pre-reactive complex for the protonolysis reaction Hf(OH)I3 + H2O → Hf(OH)2I2 + HI in the gas phase, multiplicity: singlet by ωB97X-D3(BJ) => r_Hf–I (bond cleaved in the reaction) 2.73 angstrom, Mayer bond order of the reaction's scissile Hf–I bond 0.98, r_H–O (bond cleaved in the reaction) 0.97 angstrom, Mayer bond order of the reaction's scissile H–O bond 0.94, Hf-O internuclear distance for the bond formed in going from reactants to products 2.35 angstrom, Mayer bond order of the Hf–O bond formed in the reaction 0.34